Simulation summary

Experiment gives OsSi (P213) a formation enthalpy of -65.2 kJ/mol, or -0.338 eV/atom (298 K). According to PBEsol, OsSi (space group P63/mmc) (started as NiAs type) has a formation enthalpy of -0.07 eV/atom. According to PET-OMat-S (machine-learned potential), monoclinic B2 Co2 Fe1 Ni1 (space group Cm) has a formation enthalpy of -0.26 eV/atom. At the revPBE level, monoclinic Ge3 Si2 Sn1 (space group Cm) (atomic ordering with Cm symmetry) shows a formation enthalpy of 0.07 eV/atom. At the PBEsol level, tetragonal Ba2 La1 Nb1 O6 (space group P4/mmm) shows a formation enthalpy of -2.88 eV/atom.